Computed values

Calculations on Cd3Zn5S6Se2 in P3m1, no. 156 with MACE-MPA-0 (machine-learned potential) yield a bulk elastic modulus of 56 GPa.

Calculations on Na3TaS4 in I-42m, no. 121 with DFT-PBEsol yield a bulk elastic modulus of 24 GPa.